DFT results

rev-vdW-DF2 gives the reaction SiF4* → SiF3* + F* on Si-terminated HfSi(210) (axes b < c < a) (remark: DFT didn't follow the whole path) a length of the breaking Si-F bond in the transition state of 1.67 Å, a TS imaginary mode frequency with a frozen slab (absolute value) of 45 cm-1, a net Bader charge of the adsorbate at the transition state of -0.36 e and a zero-point energy contribution to the forward activation barrier of -0.03 eV.